{"compound": "O6 Pb3 Sn1", "space_group": "R-3", "method": "MACE-MPA-0+D3(BJ) (machine-learned potential)", "elastic tensor component C44 [GPa]": 40.68, "Voigt-Reuss-Hill Poisson ratio ν_VRH": 0.314, "longitudinal wave velocity of the polycrystalline aggregate [km/s]": 4.255, "polycrystalline transverse sound velocity [km/s]": 2.216, "elastic-constant Debye temperature TD [K]": 301.4}
{"compound": "Ca2 O3 Zn1", "space_group": "P-3m1", "method": "DD-RSH-CAM", "calculated bandgap energy [eV]": 6.17}
{"compound": "Rb2 Si1 Te4 Zn1", "space_group": "I-42m", "method": "PBE0", "bulk modulus K [GPa]": 18}
{"compound": "Hf1 Mn2 O6", "space_group": "P-31m", "method": "r2SCAN+rVV10", "remark": "not the ground state", "E_form [eV per atom]": -2.68}